First-principles data

r2SCAN+rVV10 run on InSbTe3 [Pnma] finished: calculated Eg (direct) = 0.89 eV
HSE06 run on Bi2(SO3)3 [P2_1/c, monoclinic] finished: calculated Eg (direct) = 4.78 eV, calculated band gap with SOC = 3.67 eV, mass per unit volume = 5.04 g/cm3, ΔE vs. competing phases = 101 meV per atom
HSE06 run on Na2Ge3P3 [C2/m, monoclinic] finished: calculated Eg (direct) = 2.07 eV, calculated band gap with SOC = 1.71 eV
HSE06 run on chalcopyrite CuGaS2 [I-42d] finished: calculated Eg (direct) = 2.20 eV, calculated band gap with SOC = 2.20 eV; vs observed: band gap 2.4 eV (chalcopyrite, direct), band gap 2.4 eV (chalcopyrite, 300 K)
HSE06 run on Cu2InAlS4 [I-4, tetragonal] finished: calculated Eg (direct) = 2.08 eV
HSE06 run on Zn3TeSe2 [Cc, monoclinic] finished: calculated Eg (direct) = 2.27 eV, calculated band gap with SOC = 2.09 eV
HSE06 run on Ga2TeS5 [P1, triclinic] finished: calculated Eg (direct) = 2.73 eV
r2SCAN+U run on Ba4Mn3O10 [Cmce, orthorhombic] finished: calculated Eg (direct) = 2.45 eV, calculated band gap with SOC = 2.44 eV
HSE06 run on monoclinic InGaO3 finished: calculated Eg (direct) = 3.49 eV; vs observed: band gap 3.3 eV (β-Ga2O3 type, approximate)
HSE06 run on Y6Bi17IrO36 [P1] finished: calculated Eg (direct) = 2.29 eV
HSE06 run on HgInAlTe4 [I-4, tetragonal] finished: calculated Eg (direct) = 1.78 eV, calculated band gap with SOC = 1.48 eV
HSE06 run on MgZn4Te5 [P3m1, trigonal] finished: calculated Eg (direct) = 2.23 eV, calculated band gap with SOC = 1.92 eV
HSE06 run on 8H-silicon carbide finished: calculated Eg (direct) = 3.85 eV; vs observed: SiC (3C, F-43m): smallest direct gap 6.0 eV (298 K)
HSE06 run on La3U2O10 [C2/m, monoclinic] finished: calculated Eg (direct) = 2.59 eV, mass per unit volume = 8.30 g/cm3, ΔE vs. competing phases = 20 meV per atom
HSE06 run on La2(CN2)3 [R-3c] finished: calculated Eg (direct) = 5.00 eV
HSE06 run on Sr3Sb4 [Fdd2] finished: calculated Eg (direct) = 0.89 eV, calculated band gap with SOC = 0.60 eV